First-principles data

## Bi2 Cd1 Sr1 [I4/mmm, no. 139], electrons
r2SCAN + spin-orbit coupling results
remark: The undoped crystal's own electrons and holes change the coefficient by 10 μV/K or more up to 10²⁰ per cm³ at 300 K, up to 10²⁰ at 600 K and up to 10²¹ at 900 K, and the second set's often at heavier doping and lower temperature too. Those values hang on the overlap, and on giving electrons and holes the same relaxation time. r2SCAN can close a real gap. HSE06 gives these bands no gap
600 K Seebeck coefficient when doped to 1e+18 carriers per cubic centimeter: -85 μV/K
600 K Seebeck coefficient when doped to 1e+19 carriers per cubic centimeter: -85 μV/K
600 K Seebeck coefficient when doped to 1e+20 carriers per cubic centimeter: -85 μV/K
600 K Seebeck coefficient when doped to 1e+21 carriers per cubic centimeter: -36 μV/K

## Mo2Te3Se [P3m1], holes
HSE06 + spin-orbit coupling results
600 K Seebeck coefficient when doped to 1e+18 carriers per cubic centimeter: 644 μV/K
600 K Seebeck coefficient when doped to 1e+19 carriers per cubic centimeter: 447 μV/K
600 K Seebeck coefficient when doped to 1e+20 carriers per cubic centimeter: 250 μV/K
600 K Seebeck coefficient when doped to 1e+21 carriers per cubic centimeter: 77 μV/K

## reidite-type HfSiO4, holes
r2SCAN + spin-orbit coupling results
600 K Seebeck coefficient when doped to 1e+18 carriers per cubic centimeter: 808 μV/K
600 K Seebeck coefficient when doped to 1e+19 carriers per cubic centimeter: 610 μV/K
600 K Seebeck coefficient when doped to 1e+20 carriers per cubic centimeter: 412 μV/K
600 K Seebeck coefficient when doped to 1e+21 carriers per cubic centimeter: 221 μV/K

## Ba3 S5 Ti1 [I4/mcm, no. 140], holes
r2SCAN + spin-orbit coupling results
600 K Seebeck coefficient when doped to 1e+18 carriers per cubic centimeter: 630 μV/K
600 K Seebeck coefficient when doped to 1e+19 carriers per cubic centimeter: 434 μV/K
600 K Seebeck coefficient when doped to 1e+20 carriers per cubic centimeter: 251 μV/K
600 K Seebeck coefficient when doped to 1e+21 carriers per cubic centimeter: 110 μV/K

## B3 O6 Sc1 [C2, no. 5], holes
r2SCAN + spin-orbit coupling results
600 K Seebeck coefficient when doped to 1e+18 carriers per cubic centimeter: 698 μV/K
600 K Seebeck coefficient when doped to 1e+19 carriers per cubic centimeter: 499 μV/K
600 K Seebeck coefficient when doped to 1e+20 carriers per cubic centimeter: 303 μV/K
600 K Seebeck coefficient when doped to 1e+21 carriers per cubic centimeter: 122 μV/K

## Ag3 B1 O3 [R-3c, no. 167], electrons
r2SCAN + spin-orbit coupling results
600 K Seebeck coefficient when doped to 1e+18 carriers per cubic centimeter: -516 μV/K
600 K Seebeck coefficient when doped to 1e+19 carriers per cubic centimeter: -320 μV/K
600 K Seebeck coefficient when doped to 1e+20 carriers per cubic centimeter: -141 μV/K

## Sr-celsian (SrAl2Si2O8) [C2/c, no. 15], holes
r2SCAN + spin-orbit coupling results
remark: The holes are so heavy that they may hop rather than move in bands, which the calculation assumes
600 K Seebeck coefficient when doped to 1e+18 carriers per cubic centimeter: 782 μV/K
600 K Seebeck coefficient when doped to 1e+19 carriers per cubic centimeter: 583 μV/K
600 K Seebeck coefficient when doped to 1e+20 carriers per cubic centimeter: 384 μV/K
600 K Seebeck coefficient when doped to 1e+21 carriers per cubic centimeter: 184 μV/K

## Ca5 Sn1 Te6 [C2/m, no. 12], electrons
HSE06 + spin-orbit coupling results
600 K Seebeck coefficient when doped to 1e+18 carriers per cubic centimeter: -573 μV/K
600 K Seebeck coefficient when doped to 1e+19 carriers per cubic centimeter: -376 μV/K
600 K Seebeck coefficient when doped to 1e+20 carriers per cubic centimeter: -188 μV/K
600 K Seebeck coefficient when doped to 1e+21 carriers per cubic centimeter: -49 μV/K

## Ba3 O1 Si1 [Imma, no. 74], electrons
r2SCAN + spin-orbit coupling results
remark: The undoped crystal's own electrons and holes change the coefficient by 10 μV/K or more up to 10¹⁸ per cm³ at 300 K, up to 10¹⁹ at 600 K and up to 10²⁰ at 900 K, and the second set's often at heavier doping and lower temperature too. Those values hang on the gap, and on giving electrons and holes the same relaxation time. r2SCAN usually makes a gap too narrow. HSE06 gives these bands a gap of 0.34 eV
600 K Seebeck coefficient when doped to 1e+18 carriers per cubic centimeter: -36 μV/K
600 K Seebeck coefficient when doped to 1e+19 carriers per cubic centimeter: -238 μV/K
600 K Seebeck coefficient when doped to 1e+20 carriers per cubic centimeter: -172 μV/K
600 K Seebeck coefficient when doped to 1e+21 carriers per cubic centimeter: -66 μV/K

## Nb3 Pb1 S6 [P63/mcm, no. 193], electrons
HSE06 + spin-orbit coupling results
600 K Seebeck coefficient when doped to 1e+18 carriers per cubic centimeter: 23 μV/K
600 K Seebeck coefficient when doped to 1e+19 carriers per cubic centimeter: 23 μV/K
600 K Seebeck coefficient when doped to 1e+20 carriers per cubic centimeter: 24 μV/K
600 K Seebeck coefficient when doped to 1e+21 carriers per cubic centimeter: 32 μV/K

## Ca1 Hf4 O12 Sr3 [Pm, no. 6], electrons
r2SCAN + spin-orbit coupling results
600 K Seebeck coefficient when doped to 1e+18 carriers per cubic centimeter: -596 μV/K
600 K Seebeck coefficient when doped to 1e+19 carriers per cubic centimeter: -399 μV/K
600 K Seebeck coefficient when doped to 1e+20 carriers per cubic centimeter: -219 μV/K
600 K Seebeck coefficient when doped to 1e+21 carriers per cubic centimeter: -95 μV/K

## strontianite (SrCO3) [Pnma, no. 62], electrons
r2SCAN + spin-orbit coupling results
600 K Seebeck coefficient when doped to 1e+18 carriers per cubic centimeter: -585 μV/K
600 K Seebeck coefficient when doped to 1e+19 carriers per cubic centimeter: -388 μV/K
600 K Seebeck coefficient when doped to 1e+20 carriers per cubic centimeter: -199 μV/K
600 K Seebeck coefficient when doped to 1e+21 carriers per cubic centimeter: -59 μV/K

## ZnIn4P4S [R3m], electrons
HSE06 + spin-orbit coupling results
600 K Seebeck coefficient when doped to 1e+18 carriers per cubic centimeter: -312 μV/K
600 K Seebeck coefficient when doped to 1e+19 carriers per cubic centimeter: -138 μV/K
600 K Seebeck coefficient when doped to 1e+20 carriers per cubic centimeter: -43 μV/K

## CdCN3H6I3 [Cc, no. 9], electrons
HSE06 + spin-orbit coupling results
600 K Seebeck coefficient when doped to 1e+18 carriers per cubic centimeter: -475 μV/K
600 K Seebeck coefficient when doped to 1e+19 carriers per cubic centimeter: -281 μV/K
600 K Seebeck coefficient when doped to 1e+20 carriers per cubic centimeter: -118 μV/K
600 K Seebeck coefficient when doped to 1e+21 carriers per cubic centimeter: -59 μV/K

## cubic ZnZrF6, electrons
HSE06 + spin-orbit coupling results
remark: The electrons are so heavy that they may hop rather than move in bands, which the calculation assumes
600 K Seebeck coefficient when doped to 1e+18 carriers per cubic centimeter: -907 μV/K
600 K Seebeck coefficient when doped to 1e+19 carriers per cubic centimeter: -709 μV/K
600 K Seebeck coefficient when doped to 1e+20 carriers per cubic centimeter: -510 μV/K
600 K Seebeck coefficient when doped to 1e+21 carriers per cubic centimeter: -311 μV/K

## huntite-type TmAl3(BO3)4, electrons
r2SCAN + spin-orbit coupling results
600 K Seebeck coefficient when doped to 1e+18 carriers per cubic centimeter: -759 μV/K
600 K Seebeck coefficient when doped to 1e+19 carriers per cubic centimeter: -560 μV/K
600 K Seebeck coefficient when doped to 1e+20 carriers per cubic centimeter: -362 μV/K
600 K Seebeck coefficient when doped to 1e+21 carriers per cubic centimeter: -164 μV/K

## F6 Sn2 Sr1 [C2/c, no. 15], holes
r2SCAN + spin-orbit coupling results
600 K Seebeck coefficient when doped to 1e+18 carriers per cubic centimeter: 756 μV/K
600 K Seebeck coefficient when doped to 1e+19 carriers per cubic centimeter: 558 μV/K
600 K Seebeck coefficient when doped to 1e+20 carriers per cubic centimeter: 360 μV/K
600 K Seebeck coefficient when doped to 1e+21 carriers per cubic centimeter: 159 μV/K

## Cd1 Hg1 Se2 [P3m1, no. 156], holes
r2SCAN + spin-orbit coupling results
remark: The undoped crystal's own electrons and holes change the coefficient by 10 μV/K or more up to 10¹⁹ per cm³ at 300 K, up to 10¹⁹ at 600 K and up to 10²⁰ at 900 K, and the second set's often at heavier doping and lower temperature too. Those values, of which some even have their sign reversed, hang on the gap, and on giving electrons and holes the same relaxation time. r2SCAN usually makes a gap too narrow. HSE06 gives these bands a gap of 0.47 eV
600 K Seebeck coefficient when doped to 1e+18 carriers per cubic centimeter: -89 μV/K
600 K Seebeck coefficient when doped to 1e+19 carriers per cubic centimeter: 83 μV/K
600 K Seebeck coefficient when doped to 1e+20 carriers per cubic centimeter: 210 μV/K
600 K Seebeck coefficient when doped to 1e+21 carriers per cubic centimeter: 89 μV/K

## Al2GeO5 [Pnnm], electrons
HSE06 + spin-orbit coupling results
600 K Seebeck coefficient when doped to 1e+18 carriers per cubic centimeter: -471 μV/K
600 K Seebeck coefficient when doped to 1e+19 carriers per cubic centimeter: -276 μV/K
600 K Seebeck coefficient when doped to 1e+20 carriers per cubic centimeter: -108 μV/K

## Bi5 Cu1 S8 [C2, no. 5], electrons
r2SCAN + spin-orbit coupling results
remark: The undoped crystal's own electrons and holes change the coefficient by 10 μV/K or more up to 10¹⁹ per cm³ at 300 K, up to 10²⁰ at 600 K and up to 10²⁰ at 900 K, and the second set's often at heavier doping and lower temperature too. Those values hang on the overlap, and on giving electrons and holes the same relaxation time. r2SCAN can close a real gap. HSE06 gives these bands a gap of 0.32 eV
600 K Seebeck coefficient when doped to 1e+18 carriers per cubic centimeter: -22 μV/K
600 K Seebeck coefficient when doped to 1e+19 carriers per cubic centimeter: -32 μV/K
600 K Seebeck coefficient when doped to 1e+20 carriers per cubic centimeter: -75 μV/K

## O4 Ti1 Zr1 [P2/c, no. 13], electrons
HSE06 + spin-orbit coupling results
600 K Seebeck coefficient when doped to 1e+18 carriers per cubic centimeter: -771 μV/K
600 K Seebeck coefficient when doped to 1e+19 carriers per cubic centimeter: -572 μV/K
600 K Seebeck coefficient when doped to 1e+20 carriers per cubic centimeter: -376 μV/K
600 K Seebeck coefficient when doped to 1e+21 carriers per cubic centimeter: -189 μV/K

## As4 Ni4 Ti2 Zr1 [Pm, no. 6], electrons
HSE06 + spin-orbit coupling results
600 K Seebeck coefficient when doped to 1e+18 carriers per cubic centimeter: 1 μV/K
600 K Seebeck coefficient when doped to 1e+19 carriers per cubic centimeter: 0 μV/K
600 K Seebeck coefficient when doped to 1e+20 carriers per cubic centimeter: -5 μV/K
600 K Seebeck coefficient when doped to 1e+21 carriers per cubic centimeter: -36 μV/K

## C4 Ir1 Sc3 [Immm, no. 71], electrons
r2SCAN + spin-orbit coupling results
remark: The undoped crystal's own electrons and holes change the coefficient by 10 μV/K or more up to 10²¹ per cm³ at 300 K, up to 10²¹ at 600 K and up to 10²¹ at 900 K, and the second set's often at heavier doping and lower temperature too. Those values, of which some even have their sign reversed, hang on the overlap, and on giving electrons and holes the same relaxation time. r2SCAN can close a real gap
600 K Seebeck coefficient when doped to 1e+18 carriers per cubic centimeter: 15 μV/K
600 K Seebeck coefficient when doped to 1e+19 carriers per cubic centimeter: 15 μV/K
600 K Seebeck coefficient when doped to 1e+20 carriers per cubic centimeter: 15 μV/K
600 K Seebeck coefficient when doped to 1e+21 carriers per cubic centimeter: 17 μV/K

## Au2 Ba1 S3 Se1 Sn1 [P1, no. 1], electrons
r2SCAN + spin-orbit coupling results
remark: The undoped crystal's own electrons and holes change the coefficient by 10 μV/K or more up to 10¹⁸ per cm³ at 900 K, and the second set's often at heavier doping and lower temperature too. Those values hang on the gap, and on giving electrons and holes the same relaxation time. r2SCAN usually makes a gap too narrow. HSE06 gives these bands a gap of 1.42 eV
600 K Seebeck coefficient when doped to 1e+18 carriers per cubic centimeter: -482 μV/K
600 K Seebeck coefficient when doped to 1e+19 carriers per cubic centimeter: -289 μV/K
600 K Seebeck coefficient when doped to 1e+20 carriers per cubic centimeter: -133 μV/K
600 K Seebeck coefficient when doped to 1e+21 carriers per cubic centimeter: -73 μV/K